Simulation summary

monoclinic Ga2O3, Fe dopant on a Ga site (Fe(Ga)), octahedral Ga site, charge +2, 3 unpaired electrons | HSE06 | Fe–O distance to the 2 nearest O neighbors: 1.82 Å | Fe–O bond-stretching stiffness for each of the 2 O atoms closest to Fe: 8.2 eV/Å² | interatomic distance r(Fe–O) to the 3rd closest O atom: 1.85 Å | spring constant for stretching between iron and the 3rd closest oxygen atom: 7.7 eV/Å² | Fe–O distance (4th nearest O atom): 1.91 Å | Fe–O stretching force constant for the 4th nearest O atom: 5.0 eV/Å²